Calculated properties

PBE+D3(BJ) gives a sheet of NbS2 (two layers, turned 180°, S over a hollow) an average DOS within approximately ±0.2 eV of the Fermi level of 0.830 states/eV per atom and a bilayer binding energy of 0.572 J m⁻².
r²SCAN gives a nanosheet of NbSSe (two layers, parallel, Se over a hollow) an average DOS within approximately ±0.2 eV of the Fermi level of 0.877 states/eV per atom.
PBEsol predicts that a nanosheet of Ce2TeI2 has an average DOS within approximately ±0.2 eV of the Fermi level of 2.842 states/eV per atom, a spin polarisation of the electronic states near the Fermi level of 81.95 % and a maximum atom-resolved spin moment of 1.028 Bohr magnetons.
PBE+D3(BJ) gives a nanosheet of NbSe2 (two layers, parallel, Se over Se) an average DOS within approximately ±0.2 eV of the Fermi level of 0.889 states/eV per atom and a bilayer binding energy of 0.398 J m⁻².
r²SCAN+D3(BJ) gives a nanosheet of IrO2 (two layers, parallel, O over a deeper O) an average DOS within approximately ±0.2 eV of the Fermi level of 0.840 states/eV per atom and a bilayer binding energy of 0.386 J m⁻².
LDA (VWN) predicts that a nanosheet of TiS2 (two layers, parallel, S over Ti) (remark: doubtful) has an average DOS within approximately ±0.2 eV of the Fermi level of 0.167 states/eV per atom.
LDA predicts that a sheet of TaS2 (two layers, turned 180°, S over Ta) has an average DOS within approximately ±0.2 eV of the Fermi level of 0.737 states/eV per atom and a bilayer binding energy of 0.232 J m⁻².
rev-vdW-DF2 gives a nanosheet of GaSb an average DOS within approximately ±0.2 eV of the Fermi level of 0.430 states/eV per atom.
rev-vdW-DF2 predicts that a nanosheet of CoO2 (two layers, parallel, O over O) has an average DOS within approximately ±0.2 eV of the Fermi level of 0.834 states/eV per atom, a spin polarisation of the electronic states near the Fermi level of -57.55 %, a maximum atom-resolved spin moment of 0.646 Bohr magnetons and a bilayer binding energy of 0.240 J m⁻².
PBE gives a nanosheet of SnSeTe (two layers, parallel, Te over Se) an average DOS within approximately ±0.2 eV of the Fermi level of 0.382 states/eV per atom.
LDA predicts that a sheet of ZrTiBr2 (two layers, parallel, Br over Br) has an average DOS within approximately ±0.2 eV of the Fermi level of 0.604 states/eV per atom and a bilayer binding energy of 0.109 J m⁻².
PBE+D3(BJ) gives a nanosheet of VS2 an average DOS within approximately ±0.2 eV of the Fermi level of 0.342 states/eV per atom, a spin polarisation of the electronic states near the Fermi level of -8.48 % and a maximum atom-resolved spin moment of 0.868 Bohr magnetons.
PBE+D3(BJ) gives a sheet of HfSTe (two layers, turned 180°, S over Hf) an average DOS within approximately ±0.2 eV of the Fermi level of 0.225 states/eV per atom and a bilayer binding energy of 0.397 J m⁻².
PBE+D3(BJ) predicts that a nanosheet of HfSeTe (two layers, parallel, Te over Se) has an average DOS within approximately ±0.2 eV of the Fermi level of 0.214 states/eV per atom and a bilayer binding energy of 0.288 J m⁻².
LDA gives a nanosheet of TaSe2 an average DOS within approximately ±0.2 eV of the Fermi level of 0.815 states/eV per atom.
r²SCAN+rVV10 predicts that a nanosheet of FeBr2 has an average DOS within approximately ±0.2 eV of the Fermi level of 0.839 states/eV per atom, a spin polarisation of the electronic states near the Fermi level of -100 % and a maximum atom-resolved spin moment of 3.580 Bohr magnetons.